Computed values

compound  system  theory  remark  isotropic ¹H hyperfine coupling (mean over 10 sites) [MHz]  isotropic ¹H hyperfine coupling (lowest of 10 sites) [MHz]  isotropic ¹H hyperfine coupling (highest of 10 sites) [MHz]  scatter (1σ) of the isotropic ¹H hyperfine coupling (over 10 sites) [MHz]  isotropic ¹H hyperfine coupling (mean over the 3 sites where it's bonded to 1 In and 1 Zn) [MHz]  isotropic ¹H hyperfine coupling (mean over the 6 sites where it's bonded to 2 Zn) [MHz]
low-density amorphous InGaZnO4 (5.53 g/cm³)  H that isn't a hydroxyl's at interstitial H (charge 0; with a neutral H atom or a hole on O)  r²SCAN  a learned potential made the glass; such forms are almost never the stable ones; most sites ionize in HSE06  776  559  1009  162  892  683